Crystal & Symmetry & System & Theory & Remark & Result \\
\hline
Ti$_{4}$Cu$_{2}$O(111) slab & Fd$\bar{3}$m & - & RPBE & - & E$_{ad}$ of H using RPBE -0.99 eV \\
VNi6Al & P4/mmm & - & r²SCAN+rVV10 & - & calculated E$_{gap}$ 0.00 eV \\
Y2Zn3 & Immm & - & r²SCAN+rVV10 & - & shear modulus G 34 GPa; Young modulus 88 GPa \\
Mg2HgCdS4 & I-42m & - & r²SCAN+rVV10 & - & calculated density 4.27 g/cc; formation energy with respect to competing phases 44 meV/atom; cohesive energy of the solid 3.31 eV per atom \\
Co$_{9}$Si$_{4}$B$_{2}$(110) slab & I$\bar{4}$2m & - & r²SCAN & - & specific surface energy 2.41 J/m2 \\
LiTcSn$_{4}$ & I4/mcm & - & r²SCAN+rVV10 & - & elongation of the equilibrium crystal habit 1; flatness of the Wulff polyhedron 1.43; proportion of the equilibrium particle surface occupied by the dominant facet type 22 %; Wulff-shape surface energy Σγ_hkl A$_{hkl}$/ΣA_hkl 1.00 J/m2; energy of formation of a 5 nm nanocrystal 0.026 eV per atom; Wadell sphericity of the Wulff polyhedron 0.95 \\
Ba$_{2}$BiTaO$_{6}$ & R$\bar{3}$ & - & r²SCAN+rVV10 & - & calculated density 8.09 g/cc; formation energy with respect to competing phases 6 meV/atom; cohesive energy of the solid 6.08 eV per atom \\
tetragonal PtO(210) slab & - & - & PBEsol & - & specific surface energy 0.94 J/m2 \\
Li$_{3}$ScO$_{3}$ & R$\bar{3}$ & V$_{O}$ & r²SCAN, against HSE06's band edges & - & O vacancy donor level below the CBM 2.45 eV; distance of the deepest charge transition level from the closer band edge 2.81 eV; acceptor transition level relative to the valence band maximum 5.84 eV \\
Cu$_{2}$SnSe$_{2}$S & Cc & - & r²SCAN & - & volume 22.1 Å³ per atom \\
Zn$_{2}$Ni$_{3}$SbO$_{8}$ & C2/m & - & HSE06 & - & volume 10.7 Å³ per atom \\
Sc6Te2Se & C2/m & (310) surface & r²SCAN+rVV10 & - & vacuum work function 3.41 eV \\
Zn$_{4}$Sn$_{3}$MoP$_{16}$O$_{48}$ & P1 & - & r²SCAN & the magnetic order is undecided & net magnetization 0.06 Bohr magnetons per atom \\
Mn$_{5}$Si$_{2}$(110) slab & P4$_{1}$2$_{1}$2 & - & RPBE & - & E$_{ad}$ of O using RPBE -1.23 eV; E$_{ad}$ of N using RPBE -0.99 eV; RPBE adsorption energy difference E$_{ads}$(N) − E$_{ads}$(O) 0.241 eV \\
InWO$_{4}$ & P$\bar{1}$ & - & r²SCAN & - & volume 14.5 Å³ per atom \\
Pr$_{2}$Mn$_{3}$Cu$_{9}$As$_{7}$(21$\bar{3}$1) slab & P$\bar{6}$ & - & r²SCAN & - & adsorption energy E$_{ads}$ of H at the r2SCAN level -0.69 eV; E$_{ads}$ of CH$_{3}$ (r2SCAN) 0.33 eV; E$_{ads}$(H) − E$_{ads}$(CH$_{3}$) (r²SCAN) -1.02 eV \\
Ba2MgUO6 & Fm-3m & - & r²SCAN & - & calculated density 7.12 g/cc; formation energy with respect to competing phases -18 meV/atom; cohesive energy of the solid 6.14 eV per atom \\
SrLaMgRuO₆ & Pc & - & r²SCAN & - & formation enthalpy -2.69 eV per atom \\
Y$_{2}$MnS$_{4}$ & Cmc2$_{1}$ & - & r²SCAN+rVV10 & - & bulk modulus B 78 GPa \\
L10 CoPt & P4/mmm & (100) surface & r²SCAN & - & specific surface energy 2.20 J/m2 \\
Ni$_{2}$Te$_{3}$O$_{8}$(111) slab & C2/c & - & r²SCAN+U & - & specific surface energy 0.46 J/m2 \\
Fe$_{4}$Ti$_{2}$O$_{9}$ & C2/c & - & r²SCAN+U & - & volume 10.5 Å³ per atom \\
TiTe$_{5}$ & Cmcm & - & r²SCAN+rVV10 & - & layer exfoliation energy 17.47 meV/Å² \\
MnCr$_{2}$O$_{8}$ & C2/m & - & r²SCAN+rVV10 & - & volume 12.2 Å³ per atom \\